## Ni₄AlGe (space group Pmc2₁), neutral V_Ge, 24-atom cell
HISS results
D(E) averaged from about 0.4 eV below to about 0.4 eV above EF: 0.367 states/eV per atom

## Ni₇Al (space group Fm3̄m), Cd_Al, 1 in 4
BEEF-vdW results
D(E) averaged from about 0.4 eV below to about 0.4 eV above EF: 1.299 states/eV per atom
spin polarisation near the Fermi level: -47.77 %
total magnetic moment per cell: 11.69 μB
maximum site-projected spin moment: 0.519 μB